Calculated properties

[r2SCAN meta-GGA] Mo2Ag2Cu in I4mm, at 4 gigapascals: density of states within about 0.2 eV of the Fermi level = 0.634 states/eV per atom
[LDA (VWN)] BaAu2Ge2 in I4/mmm: density of states within about 0.2 eV of the Fermi level = 0.371 states/eV per atom
[AM05] CuPdIn in C2/m, same cell size and shape as PtPdIn: density of states within about 0.2 eV of the Fermi level = 0.401 states/eV per atom
[DFT (PBEsol)] Co2FeSn in P4/mmm: density of states within about 0.2 eV of the Fermi level = 0.897 states/eV per atom, mean Fermi velocity = 2.469 10⁵ m/s, spin polarisation near the Fermi level = -55.41 %, shear modulus (Hill average) = 64.25 GPa, Young's modulus (Hill average) = 171.5 GPa, elastic constant C11 = 271.2 GPa
[DFT-LDA] YPdCd4 in F-43m: density of states within about 0.2 eV of the Fermi level = 0.658 states/eV per atom
[WC] Cu2GeTe3 in Imm2: density of states within about 0.2 eV of the Fermi level = 0.193 states/eV per atom
[r²SCAN+SOC] SrRuIrGa2 in I-4m2: density of states within about 0.2 eV of the Fermi level = 0.695 states/eV per atom
[r2SCAN meta-GGA] LaCuTe in P4/nmm, on the lattice of LaAuTe: density of states within about 0.2 eV of the Fermi level = 0.138 states/eV per atom
[HSE12s] Au2Ag3 in R-3m: density of states within about 0.2 eV of the Fermi level = 0.232 states/eV per atom
[WC] Sc2Pt3Al in R-3m: density of states within about 0.2 eV of the Fermi level = 0.524 states/eV per atom
[DFT (PBEsol)] NbTiMo4 in Cmmm: density of states within about 0.2 eV of the Fermi level = 0.577 states/eV per atom, shear modulus (Hill average) = 103.0 GPa, Young's modulus (Hill average) = 268.8 GPa, Drude plasma energy (mean over directions) = 6.769 eV, resistivity times mean free path, ρλ (mean over directions) = 7.622 10⁻¹⁶ Ω m², Poisson's ratio (Hill average) = 0.305
[TASK] PtGaSi in P4/nmm: density of states within about 0.2 eV of the Fermi level = 0.283 states/eV per atom